Calculated properties

## Pt5Ni3 (space group Cmm2), +1% biaxial strain in the (100) plane
MEAM (force field) results
volume: 14 Å³/atom

## Na2KAlF6 (space group Fm-3m)
PBEsol results
volume: 15 Å³/atom

## SiGe3 (space group R3m)
PET-OMAD-S (machine-learned potential) results
volume: 22 Å³/atom

## HfZr2SiO8 (space group #38)
r2SCAN results
volume: 11 Å³/atom